monoclinic GaAl2BN4 [P21] by DFT (r2SCAN) → computed min. direct gap 2.24 eV
Th2PaAuAs2 [P-3m1] by r2SCAN+rVV10 → ΔHf -1.1 eV per atom
orthorhombic ZrWO4 [Imm2] by DFT (r2SCAN) → net spin moment 0.0 Bohr magnetons per atom
tetragonal Ti2Si5 [P4/mbm] by DFT (r2SCAN) → density ρ 3.84 g/cm^3, decomposition energy ΔEd (compound minus competing phases) 260 meV per atom, crystal binding energy relative to isolated atoms 4.88 eV per atom, N(EF) 0.61 per eV per atom